## Ca3Cu2Sn4 (space group C2/m)
DFT (r2SCAN) results
3d orbital population per Cu atom (occupied states): 9.8
Cu 3d-band center vs. EF (occupied states): -3.09 eV
5s orbital population per Sn atom (occupied states): 1.6
Sn 5s-band center vs. EF (occupied states): -7.21 eV
5p orbital population per Sn atom (occupied states): 3.4
Sn 5p-band center vs. EF (occupied states): -2.22 eV

## La3SbSe6 (space group Cmc2_1, no. 36)
r²SCAN + SOC results
valence-band spin splitting Δv: 14 meV
spin splitting ΔCB: 0.00 meV